Computed values

With HSE06, we obtain for substitutional gold on the dysprosium site in cubic dysprosium sesquioxide (24d Wyckoff site with 6 oxygen neighbors, average site–O distance 2.28 Å) (remark: spin-orbit coupling matters here, and is left out; less sure for a partly filled d or f shell; a charge may not be stable; the host's gap may be too narrow) a transition level above valence band (-2/-4) of 5.23 eV and a transition level below conduction band (-2/-4) of 0.23 eV. Calculations on substitutional nickel on the hafnium site in hafnon (hafnium(IV) silicate) (total magnetic moment 3 μB for q = +1 and 2 μB for q = 0) with HISS (remark: this method missed its lab check) yield a transition level above valence band (+1/0) of 1.17 eV and a transition level below conduction band (+1/0) of 7.03 eV. With HISS, we obtain for a pair made of substitutional phosphorus on the silicon site and a hydrogen interstitial defect in low quartz (silicon(IV) oxide) (total spin moment of 1 μB in the +1 charge state and 0 μB in the 0 charge state, with a metastable structure in the 0 charge state) (remark: it has rearranged away from the named sites; one charge is never the lowest (negative U); this method missed its lab check) a transition level above valence band (+1/0) of 3.49 eV and a transition level below conduction band (+1/0) of 5.48 eV. Calculations on S on O's site in MgAl2O4 spinel (Fd-3m) with HSE06 (remark: the host's gap may be too narrow) yield a transition level above valence band (+4/+2) of 1.21 eV, a transition level below conduction band (+4/+2) of 5.97 eV, a transition level above valence band (+2/0) of 1.55 eV and a transition level below conduction band (+2/0) of 5.63 eV. With r2SCAN, we obtain for a pair made of substitutional calcium on the aluminum site and a missing nitrogen atom in wurtzite aluminium nitride (P63mc, #186) (total magnetic moment 0 μB for q = 0 and 1 μB for q = -1) (remark: this method missed its lab check) a transition level above valence band (0/-1) of 3.99 eV and a transition level below conduction band (0/-1) of 0.91 eV. With HISS, we obtain for a pair made of substitutional magnesium on the gallium site and a missing gallium atom in monoclinic gallium sesquioxide (Ga sites with 4 O ligands, mean bond length 1.84 Å, and 4 O ligands, mean bond length 1.84 Å, net spin moment 1 μB when the charge is +1 and 2 μB when it is 0, metastable geometry at charge 0) (remark: the same atoms are lower as another defect; one charge is never the lowest (negative U); the pair isn't bound at some charges; this method missed its lab check) a transition level above valence band (+1/0) of 2.28 eV and a transition level below conduction band (+1/0) of 3.11 eV. With HSE06, we obtain for nitrogen ad-atom on a free-standing GaSe sheet one layer thick (remark: the same atoms are lower as another defect; such values missed their lab check) a transition level above valence band (0/-1) of 1.94 eV, a transition level below conduction band (0/-1) of 0.91 eV and a transition level relative to the vacuum level (0/-1) of -4.37 eV. Calculations on a pair made of substitutional magnesium on the hafnium site and a hydrogen interstitial defect in hafnium zirconate (Pc, #7) (total spin moment of 1 μB in the +2 charge state and 0 μB in the +1 charge state, with a metastable structure in the +1 charge state) with DD-r2SCAN (remark: the host itself traps this carrier about as well) yield a transition level above valence band (+2/+1) of 0.98 eV and a transition level below conduction band (+2/+1) of 5.35 eV.